{"formula": "ZrTiN2", "sg": "P4/mmm", "xc": "PBEsol", "remark": "without LO-TO splitting", "ω_max(Γ) [cm^-1]": 580}